Simulation summary

HfO2 in Pca21, Al on Hf's site next to F on O's site / HSE06 hybrid DFT (remark: the host may rearrange around Al_Hf–F_O(+2); shallow levels aren't counted) / highest stable charge state q_max 2 e